DFT results

At the evGW@r²SCAN level, orthorhombic Al4InP5 [Imm2, #44] (+6.75% shear strain between [100] and [001]) shows a calculated band gap of 2.0 eV.
According to optB88-vdW, monoclinic NiPtTe4 [C2/m, #12] has a calculated band gap of 0.0 eV.